DFT results

amorphous InGaZnO4 (cooled at 3 K/ps), O atom (bonded to 1 In, 1 Ga and 2 Zn; 3.83 Å from the defect) at an O vacancy holding one H (charge -1; as H on metal; the missing O was bonded to 2 In, 1 Ga and 1 Zn; nearest metals In at 1.3 Å, In at 2.1 Å, Ga at 2.3 Å, Zn at 2.7 Å and Ga at 3.4 Å) by r2SCAN meta-GGA (remark: such values missed their lab check; a learned potential made the glass; metals trap two of the electrons, and in HSE06 such forms are almost never as stable as charge +1) → ¹⁷O quadrupole coupling constant (C_Q) -2.63 MHz, EFG asymmetry parameter η 0.24